Calculated properties

Sr$_{2}$NiCu$_{3}$Sn$_{4}$ [P$\bar{4}$m2] by r2SCAN meta-GGA -> average partial charge on strontium by Bader partitioning 1.39 e, average partial charge on nickel by Bader partitioning -0.46 e, average partial charge on copper by Bader partitioning -0.43 e, average partial charge on tin by Bader partitioning -0.26 e
CrRhSnO$_{6}$ [P4$_{2}$nm], 119Sn Mössbauer parameters by r2SCAN meta-GGA -> isomer shift (IS) at the Sn site relative to CaSnO$_{3}$ or SnO$_{2}$ 0.20 mm/s, QS(Sn) -0.60 mm/s, V$_{zz}$(Sn) 7.19 ×10²¹ V/m², asymmetry parameter of the electric field gradient at Sn 0.11
Sc$_{2}$MgRh [Immm] by r2SCAN meta-GGA -> modulus of the magnesium nuclear quadrupole coupling e²Qq/h 5.47 MHz, highest-frequency Mg NQR line 1.55 MHz, V$_{zz}$(Rh) -19.7 ×10²¹ V/m², asymmetry parameter of the electric field gradient at Rh 0.26
Na$_{4}$BaP$_{2}$ [R$\bar{3}$m] by r2SCAN meta-GGA -> band gap E$_{g}$ neglecting spin-orbit coupling (r2SCAN) 1.47 eV
ScGa$_{2}$Al$_{3}$ [C2/c] by r2SCAN meta-GGA -> modulus of the gallium nuclear quadrupole coupling e²Qq/h 18.3 MHz, highest-frequency Ga NQR line 10.1 MHz
Sc$_{2}$ZrGa$_{9}$ [P4/mmm] by r2SCAN meta-GGA -> Sc 3d contribution to N(E$_{F}$) in states per eV per Sc atom 0.44, Zr 4d contribution to N(E$_{F}$) in states per eV per Zr atom 0.55, Ga 4s contribution to N(E$_{F}$) in states per eV per Ga atom 0.11, Ga 4p contribution to N(E$_{F}$) in states per eV per Ga atom 0.20
In$_{2}$USnTe$_{4}$ [P2/m] by HSE06 hybrid DFT -> calculated band gap E$_{g}$ 0.00 eV
SrAu4Sb [F-43m] by r2SCAN meta-GGA -> bare Drude plasma energy 3.52 eV, lowest plasmon energy ħω_pl 9.63 eV, interband absorption edge 0.53 eV, plasmonic figure of merit −ε′/ε″ at 633 nm 0.00, opaque-surface solar absorptance α$_{sol}$ 46 %, visible transmittance T$_{vis}$ at a film thickness of 10 nm 24 %
RbMg$_{4}$Bi$_{2}$Sb [P4/mmm] by r²SCAN+rVV10 -> number of 5s electrons per antimony atom in filled states 1.8, occupied Sb 5s band centre relative to the VBM -9.56 eV, number of 5p electrons per antimony atom in filled states 5.0, occupied Sb 5p band centre relative to the VBM -2.77 eV
V$_{3}$Se$_{2}$S$_{4}$ [P3m1] by r²SCAN+rVV10 -> cell volume per atom 19.1 Å³ per atom
C15 YIr2 [Fd-3m] by r2SCAN meta-GGA -> average volume of yttrium atoms by Bader partitioning 13.9 Å³, average volume of iridium atoms by Bader partitioning 19.8 Å³
orthorhombic In$_{2}$W$_{3}$O$_{12}$ by r²SCAN shifted to the HSE06 gap -> n$_{∞}$ 1.74, electronic dielectric constant 3.03, index of refraction at 589 nm 1.77, optical anisotropy Δn in the long-wavelength limit 0.007, birefringence at 589 nm 0.007, Abbe number 39
LaSi$_{5}$ [C2/m] by r2SCAN meta-GGA -> V$_{zz}$(La) -7.32 ×10²¹ V/m², asymmetry parameter of the electric field gradient at La 0.91, modulus of the lanthanum nuclear quadrupole coupling e²Qq/h 36.5 MHz, highest-frequency La NQR line 7.11 MHz
Rb2Mg3Br8 [C2/m] by r²SCAN+rVV10 -> energy separation between the two highest valence bands 0.00 eV
Li$_{3}$Ta$_{7}$O$_{19}$ [P6$_{3}$/m] by r2SCAN meta-GGA -> ΔH$_{f}$ -2.96 eV/atom
Sr4CuAu3 [Pmm2] by r2SCAN meta-GGA -> cell volume per atom 29.2 Å³ per atom